Simulation summary

Formula & Space group & Functional & Result \\
\hline
AgCl$_{4}$CoCs$_{2}$I$_{2}$ & C2/m, monoclinic & HSE06 hybrid DFT & mean nearest-neighbour distance of Cl 2.264 Å; mean nearest-neighbour distance of I 2.658 Å \\
CsPbInBr4Cl2 & C2 & DFT (PBEsol) & mean nearest-neighbour distance of Cl 2.535 Å; mean nearest-neighbour distance of Br 2.687 Å \\
Br$_{2}$Cl$_{4}$PtRa & C2, monoclinic & HSE06 hybrid DFT & mean nearest-neighbour distance of Cl 2.328 Å; mean nearest-neighbour distance of Br 2.461 Å \\
FrAgSnCl5F & P1, No. 1 & HSE06 hybrid DFT & mean nearest-neighbour distance of Cl 2.448 Å \\
CsRbH2Br3Cl & C2, No. 5 & HSE06 hybrid DFT & mean nearest-neighbour distance of Cl 1.400 Å; mean nearest-neighbour distance of Br 1.774 Å \\
Br$_{2}$Cl$_{3}$Cs$_{2}$OW & Fmm2, orthorhombic & r2SCAN meta-GGA & mean nearest-neighbour distance of Cl 2.449 Å \\